First-principles data

When the transition state of the gas-phase protolysis Ru(acac)2(CO)2 + H2O2 → Ru(acac)(OOH)(CO)2 + Hacac (singlet path; Hacac: acetylacetone (enol), acac: acetylacetonate) is calculated with ωB97X-D3(BJ), the Ru-O distance (breaking bond) is 2.06 Å, the Ru-O Mayer bond order (breaking bond) is 0.46, the H-O distance (breaking bond) is 1.35 Å, the H-O Mayer bond order (breaking bond) is 0.32, the Ru-O distance (forming bond) is 2.07 Å and the Ru-O Mayer bond order (forming bond) is 0.52.